DFT results

* Ra2LuPaO6 (Fm-3m): r²SCAN density 9.33 g/cm3, ΔE vs. competing phases -94 meV per atom, cohesive energy Ec 6.65 eV atom⁻¹
* Ti₇Ru₄Cu₄ (I4/mmm): r²SCAN density 7.82 g/cm3, ΔE vs. competing phases 5 meV per atom, cohesive energy Ec 5.41 eV atom⁻¹, density of states at the Fermi level 0.38 per eV per atom
* NaCa₃SbO₆ (C2/c): r²SCAN density 4.06 g/cm3, ΔE vs. competing phases 65 meV per atom, cohesive energy Ec 4.99 eV atom⁻¹
* Sr₂YSbO₆ (R3̄): r²SCAN density 5.68 g/cm3, ΔE vs. competing phases 7 meV per atom, cohesive energy Ec 5.67 eV atom⁻¹
* disodium peroxide (Na₂O₂) (Pa3̄): r2SCAN+rVV10 density 2.44 g/cm3, ΔE vs. competing phases 74 meV per atom, cohesive energy Ec 3.15 eV atom⁻¹; vs experiment: Na2O2 (hexagonal, P-62m): density = 2.6 g/cm³
* Ti₅N₄S (R3̄m): GGA-PBEsol density 5.28 g/cm3, density of states at the Fermi level 0.58 per eV per atom
* Cs₂CaF₄ (I4/mmm): r²SCAN density 4.23 g/cm3, ΔE vs. competing phases -2 meV per atom, cohesive energy Ec 4.49 eV atom⁻¹
* Rb3NaGe4 (Cmcm): r²SCAN density 3.56 g/cm3, ΔE vs. competing phases 13 meV per atom, cohesive energy Ec 2.62 eV atom⁻¹
* Li₃HgBi₂ (P4/mmm): r2SCAN+rVV10 density 8.28 g/cm3, ΔE vs. competing phases 31 meV per atom, cohesive energy Ec 2.17 eV atom⁻¹, density of states at the Fermi level 0.31 per eV per atom
* LiNiF3 (Imm2): r2SCAN+U density 3.87 g/cm3, ΔE vs. competing phases 43 meV per atom
* tungstia (WO₃) (P2₁2₁2₁): r²SCAN density 5.70 g/cm3, ΔE vs. competing phases 25 meV per atom, cohesive energy Ec 6.41 eV atom⁻¹; vs experiment: WO3 (P21/c): density = 7.16 g/cm³ (specific gravity), cohesive energy = 2439.8 kJ/mol, or 6.3217 eV per atom (standard enthalpy of atomisation at 298 K)
* CsWO3(OH) (P21/c): r²SCAN density 5.98 g/cm3, cohesive energy Ec 5.27 eV atom⁻¹
* Li₃(NO₂)(NO₃)₂ (P1): r2SCAN+D4 density 2.22 g/cm3
* Ga₃AsS₃ (Pmn2₁): r²SCAN density 4.00 g/cm3, ΔE vs. competing phases 20 meV per atom, cohesive energy Ec 3.58 eV atom⁻¹
* In3PO4 (P63): r2SCAN+rVV10 density 5.29 g/cm3, ΔE vs. competing phases 66 meV per atom, cohesive energy Ec 4.53 eV atom⁻¹
* RbSnAs (P6₃mc): r²SCAN density 4.58 g/cm3, ΔE vs. competing phases -23 meV per atom, cohesive energy Ec 2.77 eV atom⁻¹
* niobium oxide tribromide (NbOBr₃) (P4̄2₁m): r2SCAN+D4 density 4.32 g/cm3, ΔE vs. competing phases -17 meV per atom
* HgCo₂O₄ (P2₁/m): r2SCAN+U density 7.97 g/cm3
* ordered CsSn₀.₅Ge₀.₅Br₃ (Amm2): r2SCAN+rVV10 density 4.24 g/cm3, ΔE vs. competing phases 22 meV per atom, cohesive energy Ec 3.09 eV atom⁻¹
* InSn₂Br₅ (I4/mcm): optB86b-vdW density 5.18 g/cm3, ΔE vs. competing phases -14 meV per atom
* LiPtH (P-6m2): r²SCAN density 11.78 g/cm3, cohesive energy Ec 3.56 eV atom⁻¹, density of states at the Fermi level 0.217 per eV per atom
* Ca3Rh(CN)3 (P63/m): r²SCAN density 3.11 g/cm3, ΔE vs. competing phases 40 meV per atom, cohesive energy Ec 5.61 eV atom⁻¹
* CeThRh₂Sb₂ (P4̄m2): r²SCAN density 9.28 g/cm3, ΔE vs. competing phases 17 meV per atom, cohesive energy Ec 5.43 eV atom⁻¹
* NaCu₂S₂ (P3̄m1): r2SCAN+rVV10 density 4.28 g/cm3, ΔE vs. competing phases -15 meV per atom, cohesive energy Ec 3.75 eV atom⁻¹, density of states at the Fermi level 0.64 per eV per atom
* LiSrBi₂Br (I4/mmm): r²SCAN density 6.70 g/cm3, ΔE vs. competing phases 40 meV per atom, cohesive energy Ec 2.93 eV atom⁻¹, density of states at the Fermi level 0.25 per eV per atom
* trisodium orthovanadate (Na₃VO₄) (R3c): r²SCAN density 2.91 g/cm3, ΔE vs. competing phases 31 meV per atom, cohesive energy Ec 4.72 eV atom⁻¹; vs experiment: Na3VO4 (cubic): density = 2.722 g/cm³
* K₂AgVSe₄ (Fddd): r2SCAN+rVV10 density 4.10 g/cm3, ΔE vs. competing phases -21 meV per atom, cohesive energy Ec 3.58 eV atom⁻¹
* Zr₁₀Sb₆I (P3̄1m): r2SCAN+rVV10 density 7.78 g/cm3, cohesive energy Ec 5.36 eV atom⁻¹, density of states at the Fermi level 0.705 per eV per atom
* KLi₆I₇ (Cmc2₁): r2SCAN+rVV10 density 3.31 g/cm3, ΔE vs. competing phases 24 meV per atom, cohesive energy Ec 2.88 eV atom⁻¹
* Hg2P2Se6 (C2/m): vdW-DF3-opt2 density 6.12 g/cm3, ΔE vs. competing phases 18 meV per atom; vs experiment: Hg2P2Se6 (monoclinic, C2/c): density = 6.2 g/cm³ (calculated from X-ray cell)
* LiSH (Ama2): r2SCAN+rVV10 density 1.44 g/cm3, ΔE vs. competing phases -27 meV per atom, cohesive energy Ec 3.21 eV atom⁻¹; vs experiment: LiSH (P42/mmc): density = 1.38 g/cm³
* BaAl₂Se₄ (P4/nbm): r2SCAN+rVV10 density 4.23 g/cm3, ΔE vs. competing phases -56 meV per atom, cohesive energy Ec 4.45 eV atom⁻¹; vs experiment: BaAl2Se4 (P4/nnc): density = 4.18 g/cm³ (directly measured density)